Simulation summary

| compound | space group | method | remark | formation energy referenced to the R3m phases of Lu2PtNiSb2 and Lu2PtCoSb2 [meV atom⁻¹] |
|---|---|---|---|---|
| rhombohedral Lu4Pt2CoNiSb4 | R3m, rhombohedral | PW91 | doubtful: it includes the strain energy of another functional's geometry | -2.183 |